Calculated properties

CoGeHf (No. 129), point defect Si_Ge, 1 in 8 by BEEF-vdW => density of electronic states g(E) within roughly 0.4 eV on either side of the Fermi level 0.716 states/eV per atom